DFT results

vdW-DF-cx predicts that gallium on the tin site (4-fold site) in BaIr₂Sn₂ [Cmme, #67] (1 out of 12) (remark: doubtful: it includes the strain energy of another functional's geometry) has a substitution energy of 0.0 eV. BEEF-vdW predicts that Tl substituting for Al (5-fold site) in CaZn2Al2 [Cmme] (1 in 12) (remark: doubtful: it includes the strain energy of another functional's geometry) has a substitution energy of 0.6 eV.